Simulation summary

crystal, symmetry, case, theory, remark, result
AlNTi2, P63/mmc, Pt substitutional on N, optB86b-vdW on r²SCAN geometries, not checked against measurements, solution energy of Pt relative to bulk Pt and N2 7.55 eV
IrO2, P42/mnm, "C trapped at a vacancy of O, C next to 3 Ir and 1 O, including the vacancy's formation, C taken from diamond, removed O referred to the pure element", PBEsol on rescaled r²SCAN geometries, not checked against measurements, E_sol (no ZPE) 2.97 eV
single interstitial In atom in a-CaMgSi2O6, -, "charge 0, mean over cells' lowest sites", DFT (r2SCAN), not checked against measurements; a learned potential made the glass, solution energy relative to bulk In 2.53 eV; incorporation energy relative to an isolated In atom 0.13 eV
Pd2Si, P-62m, "Au on Pd's site, the lowest of the inequivalent sites", DFT (r2SCAN), not checked against measurements, "defect formation energy of dissolved Au, chemical potentials fixed by bulk Au and bulk Pd 0.96 eV"
an extra Be atom in amorphous Zr41Si11N48, -, "relaxed from the largest voids, mean over sites", DFT (r2SCAN), not checked against measurements; a learned potential made the glass; the glass settled further at some sites, solution energy relative to bulk Be -0.21 eV
single interstitial Pd atom in a-Ta50C25N25, -, "relaxed from the largest voids, mean over sites", PBEsol on r²SCAN geometries, not checked against measurements; a learned potential made the glass; the glass settled further at some sites, solution energy relative to bulk Pd 0.17 eV
RuSi, Pm-3m, "Sn substitutional on Si, rich limits set by the pure elements or spontaneous vacancies, ignoring other compounds", RPBE on r²SCAN geometries, not checked against measurements, "defect formation energy of dissolved Sn, Ru-rich chemical potentials, bulk Sn reference 1.77 eV; defect formation energy of dissolved Sn, Si-rich chemical potentials, bulk Sn reference 2.24 eV"
CW2, P-31m, "Be substitutional on W, rich limits set by the pure elements or spontaneous vacancies, ignoring other compounds", DFT (r2SCAN), not checked against measurements, "defect formation energy of dissolved Be, W-rich chemical potentials, bulk Be reference 0.71 eV; defect formation energy of dissolved Be, C-rich chemical potentials, bulk Be reference 0.66 eV"
NNb2, P-31m, "O trapped at a vacancy of Nb, O next to 5 Nb and 2 N, including the vacancy's formation, O taken from O2 gas, removed Nb referred to the pure element", PBEsol on rescaled r²SCAN geometries, not checked against measurements, E_sol (no ZPE) -0.61 eV; solution energy including r2SCAN zero-point energy -0.58 eV
RuTi, Pm-3m, "Ge substitutional on Ti, rich limits set by the pure elements or spontaneous vacancies, ignoring other compounds", optB86b-vdW on r²SCAN geometries, not checked against measurements, "defect formation energy of dissolved Ge, Ru-rich chemical potentials, bulk Ge reference -1.11 eV; defect formation energy of dissolved Ge, Ti-rich chemical potentials, bulk Ge reference 0.42 eV"
AlCV2, P63/mmc, Sb substitutional on vanadium, optB86b-vdW on r²SCAN geometries, not checked against measurements, "defect formation energy of dissolved Sb, chemical potentials fixed by bulk Sb and bulk V 5.18 eV"
single interstitial Fe atom in a-InGaZnO4, -, "charge +3, Fermi level at mid-gap, mean over cells' lowest sites", HSE06 on r²SCAN geometries, not checked against measurements; a learned potential made the glass, incorporation energy relative to an isolated Fe atom -7.28 eV